Simulation summary

| Crystal | Space group | Theory | Mean distance from the Ta site to its 13 nearest neighbours [Å] |
|---|---|---|---|
| TaCo4Ni3Si4 | Pm | DFT (PBEsol) | 2.615 |